DFT results

Calculations on InAlO3(11-20) surface [R3c, #161] (7.7-Å-thick slab) with WC yield a calculated band gap of 1.79 eV.